{"compound": "BiCu3S4", "space_group": "Pmn21", "method": "r2SCAN", "cell volume per atom [Å³/atom]": 20.2}
{"compound": "O12Si5Zn2", "space_group": "P212121, no. 19", "method": "HSE06", "theoretical direct band gap [eV]": 5.84}
{"compound": "GeSiAs2", "space_group": "Cm", "method": "r2SCAN+rVV10", "theoretical density [g/cm³]": 4.47, "ΔE vs. competing phases [meV atom⁻¹]": 7, "atomization energy per atom [eV atom⁻¹]": 3.83}
{"compound": "Ga2IrLi4", "space_group": "R-3m, no. 166", "method": "r2SCAN", "mean linear thermal expansion coefficient at 300 K within the full quasi-harmonic approximation (r2SCAN) [ppm/K]": 30.7, "degree of cancellation of the positive thermal expansivity contribution by negative-γ phonon modes at T = 300 K (r2SCAN meta-GGA) [%]": 0.00, "Eα² at 300 K (Young's modulus E, mean linear CTE α from r2SCAN) [J/(m³ K²)]": 47.9}
{"compound": "B8O2Sc5Ti", "space_group": "P2/m, no. 10", "method": "r2SCAN", "bulk elastic modulus [GPa]": 204}
{"compound": "MnPt3O8", "space_group": "Pmc21", "method": "Boltzmann equation in r2SCAN", "Wigner coherence term as a fraction of the total lattice thermal conductivity at 300 K (r2SCAN, Boltzmann transport) [%]": 0.27, "r2SCAN Boltzmann-equation mean phonon linewidth relative to frequency at 300 K [%]": 0.38}
{"compound": "AsN3Zn2", "space_group": "Cmc21, no. 36", "method": "HSE06", "formation energy from the elements [eV atom⁻¹]": -0.02}
{"compound": "Al2As3GaSi2", "space_group": "P63mc, no. 186", "method": "HSE06 with spin-orbit coupling where it matters, at 300 K", "conduction-band DOS effective mass from HSE06 [m_e]": 2.05}